First-principles data

- monoclinic HfO$_2$, tantalum substituting for hafnium ($\mathrm{Ta_{Hf}}$), charge 0, spin 1/2, about C1 symmetry: DD-PBE0 on HSE06 geometries net spin on all the Hf atoms 0.07 electrons, net spin on all the O atoms 0.25 electrons, net spin on all the Ta atoms 0.68 electrons